[r2SCANh] orthorhombic RbReO3 (space group Cmmm): magnetization M = 0.0 μB per atom